Computed values

formula & symmetry & system & theory & result & experiment \\
\hline
rhombohedral CdMgSTe & R3m & -0.5% biaxial strain in the (11-20) plane & CHGNet 0.3.0 (machine-learned potential) & strain energy per atom 0.210 meV/atom; half-trace of the in-plane stress tensor (compression negative) -0.217 GPa & - \\
trigonal Zn₂CaP₂ & P-3m1 & - & PBE0 & calculated Eg (direct) 2.714 eV & - \\
cubic CoSiC & F-43m & - & PET-OMat-S (machine-learned potential) & E_form 0.82 eV atom⁻¹ & - \\
Sr3HfTi2O9 & P4/mmm & - & MACE-MPA-0+D3(BJ) (machine-learned potential) & cell volume per atom 12.7 Å³/atom & - \\
orthorhombic Sn₂Ag₃Ni₃ & Pmm2 & - & PBEsol & cell volume per atom 15.2 Å³/atom & - \\
rhombohedral Mn₃CrO₆ & R3 & - & revPBE & net spin moment 0.30 μB/atom & - \\
β-sodium disulfide & P6₃/mmc & -0.5% biaxial strain in the (0001) plane & PBE & calculated E_gap 1.18 eV & - \\
tetragonal GaIn₂P₃ & I-4m2 & -1% biaxial strain in the (110) plane & PBEsol & lowest zone-centre optic mode frequency (negative when imaginary) 61.04 cm-1 & - \\
Cs2SnBr6 & Fm-3m & on the lattice of Cs2SnI6 & LDA & ν (Hill average) 0.095; polycrystalline P-wave velocity 1.175 km s⁻¹; isotropic aggregate VS 0.786 km s⁻¹; θD from the mean sound velocity 74.87 K & - \\
LaAgOTe & P3m1 & - & PBE & unit cell dimension a 4.292 Å; lattice constant c 6.595 Å; calculated density 6.161 g/cm^3; mean nearest-neighbor separation 2.473 Å & - \\
tantalum diselenide (TaSe₂) & - & two-dimensional crystal, -1% uniaxial strain in its plane, at right angles to a shortest lattice vector & WC & density of states within about 0.2 eV of the Fermi energy 0.797 states/eV per atom; strain energy per atom 0.984 meV/atom; uniaxial stress (tension positive) -0.901 N/m & - \\
CsCl-type cesium iodide & Pm-3m & - & GW (G0W0@PBEsol) & calculated E_gap 5.92 eV & band gap 6.2 eV \\
rhombohedral carbon (C) & R-3m & -0.5% uniaxial strain along [1-100] & rev-vdW-DF2 & calculated density 2.222 g/cm^3; mean nearest-neighbor separation 1.418 Å; shortest C–neighbor distance in the first coordination shell 1.418 Å; longest C–neighbour distance in the first coordination sphere 1.422 Å; mean strain normal to the load axis 0.045 % & unstrained C (phase not stated): density 3.52 g/cm³ (single crystal, 298 K, listed as crystal) \\
monoclinic Ti₂HfSiO₈ & Pm & - & PBEsol & harmonic mean of the directional hole effective masses 1.839 m0 & - \\
monoclinic InSc₅N₆ & C2/m & +3% biaxial strain in the (001) plane & PET-MAD-S 1.6+D3(BJ) (machine-learned potential) & cell volume per atom 11.9 Å³/atom & - \\
monoclinic GaInSc₂S₆ & Cm & -1% biaxial strain in the (001) plane & LDA & harmonic mean of the directional hole effective masses 0.614 m0 & - \\